Calculated properties

formula	system	method	remark	standard-state Gibbs free energy change (25 °C) [kJ/mol]
aqueous conversion of [Ti(HCO3)(OH)3(H2O)2] (distorted octahedral, singlet, ligand bound by 1 O, protonated at O) to [Ti(CO3)(OH)2(H2O)2] (octahedral, singlet, ligand bound by 2 O)	balanced by liquid water; ligand, in any protonation state: carbonate	LC-ωPBE-D3(BJ)/SMD//B3LYP-D4 with no outer waters	not checked against measurements	-6.2
the aqueous conversion of [Bi(H3SiO4)(H2O)7]²⁺ (dodecahedral, singlet, ligand bound by 1 O, protonated at O ×3) to [Bi(H3SiO4)(H2O)5]²⁺ (pentagonal pyramidal, singlet, ligand bound by 1 O, protonated at O ×3)	balanced by liquid water; ligand, in any protonation state: silicate	LC-ωPBE-D3(BJ)/SMD//B3LYP-D4 with no outer waters	not checked against measurements	-12.5